Calculated properties

| Formula | Space group | Case | Theory | Result |
|---|---|---|---|---|
| VAu3 | Pm-3m | spins parallel | DFT-PBEsol | calculated energy gap 0.00 eV |
| Cs2SrSnGeTe4 | Cm | on the lattice of Cs2SrSnGeSe4 | DFT-PBEsol | m_h* (harmonic average over directions) 0.408 m_0 |